DFT results

PBEsol predicts that a free-standing 2D crystal of BiSbTe₃ (biaxial strain ε∥ = +0.5%) has an ionization potential of 5.18 eV.